Compound  Symmetry  Case  Method  Result
Cu  Fm-3m  Ag-Cl pair (Ag on Cu's site and Cl on Cu's site), 108-site supercell, 2.82 Å apart, on lattice sites 2.53 Å apart, sharing no host neighbours  r2SCAN meta-GGA  relaxation volume change ΔV_rel on pairing 0.2 Å^3; greatest distance moved by a host atom 0.15 Å; Ag Bader charge -0.12 e; minimum Ag-Cu distance 2.59 Å; Ag off-site displacement 0.00 Å; Cl Bader charge -0.60 e
cubic aluminum  Fm-3m, no. 225  complex formed by two interstitial nitrogen atoms, 108-site supercell, 2.55 Å apart, sharing 2 host neighbours, each N beside 4 Al  r2SCAN meta-GGA  relaxation volume change ΔV_rel on pairing 1.1 Å^3; greatest distance moved by a host atom 0.23 Å; N Bader charge -2.44 e; minimum N-Al distance 1.81 Å